When Ir₄N in Pm3̄m is calculated with revTPSS, the average DOS within approximately ±0.2 eV of the Fermi level is 1.418 states/eV per atom.
We ran LAK on Pd5Zn3 in Cmmm and found that its average DOS within approximately ±0.2 eV of the Fermi level is 0.285 states/eV per atom.
When Al₆FeGe₂ in P6̄2m is calculated with LDA (VWN), the average DOS within approximately ±0.2 eV of the Fermi level is 0.287 states/eV per atom.
We ran GFN1-xTB (tight binding) on S₃SeWZr in Pm (remark: doubtful: it relaxed to a cell whose proportions differ from the given one's by over 8%) and found that its average DOS within approximately ±0.2 eV of the Fermi level is 0.876 states/eV per atom.
When Co₅MoTaW in Cm is calculated with PBEsol, the average DOS within approximately ±0.2 eV of the Fermi level is 0.985 states/eV per atom.
When CoHf₅Mn₄ in P4/mmm (in the unit cell of Hf₅Ru₄Co) is calculated with HSE12s, the average DOS within approximately ±0.2 eV of the Fermi level is 0.483 states/eV per atom, the spin polarization around the Fermi energy is 2.71 % and the largest atomic spin magnetic moment is 4.357 μB.
When HgPb₃Te₄ in P4/mmm (P = 2 GPa) is calculated with rMS-RPBEl (remark: doubtful: the average over energy may be far from the value at the Fermi level itself, and can even change the other way), the average DOS within approximately ±0.2 eV of the Fermi level is 0.357 states/eV per atom.
We ran r2SCAN on In₂LuMgPd₄ in R3̄m (ε_[0001] = +1.5%, uniaxial) and found that its average DOS within approximately ±0.2 eV of the Fermi level is 0.356 states/eV per atom, its energy difference ΔE with respect to the unstrained lattice is 1.778 meV per atom and its stress along the uniaxial loading direction (positive for tension) is 2.060 GPa.